First-principles data

SrAgF6 [P-1] was studied in r²SCAN, where its K_0 equals 49 GPa.